Simulation summary

Q: What does r²SCAN give for orthorhombic Ni₂Li₂B (Pbam, No. 55)?
A: The G-modulus is 43 GPa and the elastic modulus is 113 GPa.

Q: What does r2SCAN+rVV10 give for Mg18GeSe6S13 (P1)?
A: The G-modulus is 53 GPa and the elastic modulus is 130 GPa.

Task: estimate the r²SCAN result for tetragonal HgAg₂Pt₂ (I4/mmm, No. 139) (without spin polarization).
Answer: G-modulus 39.4 GPa and elastic modulus 109 GPa

Q: What does r2SCAN+D4 give for monoclinic Te₆S₃O₂₀ (Pm, No. 6)?
A: The G-modulus is 20 GPa and the elastic modulus is 51 GPa.